First-principles data

| compound | system | method | remark | integrated s spin density within the atom's PAW sphere [electrons] |
|---|---|---|---|---|
| low-density amorphous structure of InGaZnO4 at 5.53 grams per cubic centimetre | H atom (neighbours Zn at 1.75 Å (which has 2 O), Zn at 1.77 Å (3 O); nearest O at 2.61 and 2.91 Å) at an O vacancy holding two H (charge +1; as two H on metals; the missing O was bonded to 1 Ga and 2 Zn; nearest metals Zn at 1.8 Å, Ga at 2.2 Å, Zn at 2.5 Å, Zn at 3.3 Å and Ga at 3.7 Å) | LAK on r²SCAN geometries | a learned potential made the glass; the structure isn't a minimum in HSE06; this form is never the stable one in HSE06 | 0.112 |